formula & space group & functional & remark & result & measured \\
\hline
CsCl-type AgLi & - & PBEsol & not checked against measurements & electron-phonon coupling constant λ 0.389; transport electron-phonon coupling constant λ_tr 0.386; logarithmic average phonon energy ω_log 8.30 meV & - \\
CaCu5-type YCu5 & P6/mmm & r2SCAN & not checked against measurements & electron-phonon coupling constant λ 0.246; transport electron-phonon coupling constant λ_tr (along a) 0.243; transport electron-phonon coupling constant λ_tr (along c) 0.294; logarithmic average phonon energy ω_log 14.2 meV & - \\
Mo & Im-3m & RPBE & not checked against measurements & electron-phonon coupling constant λ 0.430; transport electron-phonon coupling constant λ_tr 0.398; logarithmic average phonon energy ω_log 21.7 meV & electron–phonon coupling constant 0.41 (bcc) \\
Mo3Al8 & C2/m & RPBE & not checked against measurements; it has a gap in HSE06, so may be no metal & electron-phonon coupling constant λ 0.0668; transport electron-phonon coupling constant λ_tr (xx, along a) 0.0571; transport electron-phonon coupling constant λ_tr (yy, along b) 0.0546; transport electron-phonon coupling constant λ_tr (zz) 0.0545; logarithmic average phonon energy ω_log 27.2 meV & - \\